η-Ti3N2 (R-3m), C substituting for N, 1 in 14 by DFT (r2SCAN) -> average DOS within approximately ±0.4 eV of the Fermi level 0.493 states/eV per atom
Au2AgZn, (110) film, about 10 Å thick, with In for the outermost Ag by DFT (PBEsol) -> average nearest-neighbor distance ⟨d_NN⟩ 2.718 Å, height difference Δz between the highest and lowest atoms 8.869 Å, nearest-neighbor distance between a substituted site and the rest of the film 2.926 Å
Hf5Si3 (P6_3/mcm), point defect Rh_Hf (15-fold site), 1 in 20 by r2SCAN+SOC -> average DOS within approximately ±0.4 eV of the Fermi level 0.514 states/eV per atom
AuCNb2(11-20) slab (R3m), 9.4 Å film by DFT (r2SCAN) -> average nearest-neighbor distance ⟨d_NN⟩ 2.266 Å, film thickness (nucleus to nucleus) 7.802 Å, min. internuclear distance 2.034 Å
AgCo7 (P1), point defect Cd_Ag, 1 in 4 by DFT (PBEsol) -> a-axis length 2.527 Å, lattice parameter b 4.369 Å, unit cell dimension c 8.525 Å, mean distance between the dopant and its 12 nearest neighbours 2.577 Å, ΔV_atom/V_atom 0.455 %
Ge6SSeTe4 (P3m1) by r2SCAN+rVV10 -> heat of formation -0.08 eV per atom
Cd3S3TeZn (Pm) by DFT (LDA) -> Hill shear modulus 17.37 GPa, Hill Young's modulus E_H 48.20 GPa, Poisson's ratio (Hill) 0.387, longitudinal wave velocity of the polycrystalline aggregate 4.206 km s⁻¹, transverse wave speed c_T in a polycrystalline solid 1.804 km s⁻¹, elastic Debye temperature θ_D 209.4 K
2H AlCu3 martensite, point defect Au_Cu (site 2 of 2), 1 in 24 by DFT (PBEsol) -> average DOS within approximately ±0.4 eV of the Fermi level 0.306 states/eV per atom
NiCu3O6 (Cmmm), Mn substituting for Cu (site 1 of 2), 1 in 9 by DFT (r2SCAN) -> a-axis length 7.250 Å, lattice parameter b 9.536 Å, unit cell dimension c 2.861 Å, mean distance between the dopant and its 4 nearest neighbours 1.848 Å, ΔV_atom/V_atom 1.492 %
CCaFe, thin film exposing the (100) face, about 12 Å thick (on the ordered crystal's own axes), with Y for the outermost Ca by v2-sregTM -> average DOS within approximately ±0.2 eV of the Fermi level 0.678 states/eV per atom
MgS5Se3Zn7 (Cm), neutral point defect Vac_Zn (site 7 of 7), 32-atom cell by DFT (r2SCAN) -> mean radial displacement of the defect's first coordination shell (positive outward) 0.001 Å, maximum change in position of a host atom 0.119 Å
BiNY2 (P4/nmm) by DFT (PBEsol) -> C33 133.4 GPa, C44 21.07 GPa, Poisson's ratio (Hill) 0.313